{"formula": "wurtzite AlN", "sg": "P63mc", "case": "Ge on Al's site next to Mg on Al's site, charge +1, spin 1/2, about Cs symmetry", "xc": "PBEsol on HSE06 geometries", "total net spin on aluminum atoms [electrons]": 0.01, "total net spin on germanium atoms [electrons]": 0.00, "total net spin on magnesium atoms [electrons]": 0.02, "total net spin on nitrogen atoms [electrons]": 0.96}
{"formula": "alpha-Al2O3", "sg": "No. 167", "case": "gallium-for-aluminum substitution adjacent to a lanthanum-for-aluminum substitution (Ga_Al–La_Al), spin-1/2 center with charge +1 and roughly C1 symmetry", "xc": "DD-PBE0 on HSE06 geometries", "total net spin on aluminum atoms [electrons]": -0.01, "total net spin on gallium atoms [electrons]": -0.01, "total net spin on lanthanum atoms [electrons]": 0.02, "total net spin on oxygen atoms [electrons]": 1.00}